First-principles data

| Formula | System | Functional | Remark | Quadrupole coupling C_Q of ¹¹⁵In [MHz] | Field-gradient asymmetry η |
|---|---|---|---|---|---|
| amorphous InGaZnO4 | In atom (bonded to 6 O; 3.76 Å from the defect) at interstitial H (charge +1; as a hydroxyl; nearest metals Ga at 2.4 Å, Ga at 2.5 Å, Zn at 2.7 Å, Ga at 3.0 Å and Ga at 3.1 Å) | r²SCAN | such values missed their lab check, which had only other elements; a learned potential made the glass | 282 | 0.64 |
| amorphous In-Ga-Zn-O (In:Ga:Zn = 10:1:1) | In atom (bonded to 5 O at 2.05 to 2.23 Å), no defects, quench #2 | r²SCAN | such values missed their lab check, which had only other elements; a learned potential made the glass | 264 | 0.23 |